{"formula": "BaGe7P12", "sg": "No. 148", "case": "CB electrons", "xc": "HSE06+SOC", "Seebeck coefficient (1e+18 cm⁻³ doping, 600 K) [μV/K]": -709, "Seebeck coefficient (1e+19 cm⁻³ doping, 600 K) [μV/K]": -510, "Seebeck coefficient (1e+20 cm⁻³ doping, 600 K) [μV/K]": -312, "Seebeck coefficient (1e+21 cm⁻³ doping, 600 K) [μV/K]": -113}
{"formula": "Zr2FePdBi2", "sg": "I-42d", "case": "electrons", "xc": "HSE06+SOC", "Seebeck coefficient (1e+18 cm⁻³ doping, 900 K) [μV/K]": -422, "Seebeck coefficient (1e+19 cm⁻³ doping, 900 K) [μV/K]": -497, "Seebeck coefficient (1e+20 cm⁻³ doping, 900 K) [μV/K]": -310, "Seebeck coefficient (1e+21 cm⁻³ doping, 900 K) [μV/K]": -149}
{"formula": "tungsten ditelluride", "sg": "No. 160", "case": "600 K", "xc": "r²SCAN+rVV10", "a-axis lattice thermal conductivity of a single 100 nm grain [W/(m K)]": 7.6, "intragrain lattice thermal conductivity along b for a grain size of 100 nm [W/(m K)]": 7.6, "c-axis κ_ph within one 100 nm crystallite [W/(m K)]": 0.44}
{"formula": "bismuth diselenide", "sg": "No. 12", "case": "300 K", "xc": "r²SCAN+rVV10", "median velocity of phonons carrying heat along the worst-conducting direction [km/s]": 1.1, "median lifetime of the phonons responsible for heat conduction along the hardest heat-flow direction [ps]": 17}